Simulation summary

r2SCAN+rVV10//rev-vdW-DF2 gives CH3NCH2 on the θ-CuAl2(101) surface terminated by Al and Cu (remark: the same calculation in rev-vdW-DF2 missed its lab check on binding energies) a harmonic Gibbs free energy of adsorption at 10 Pa and 200 °C of -0.41 eV, a harmonic Gibbs free energy of adsorption at 10 Pa and 300 °C of -0.13 eV and a harmonic Gibbs free energy of adsorption at 10 Pa and 400 °C of 0.14 eV.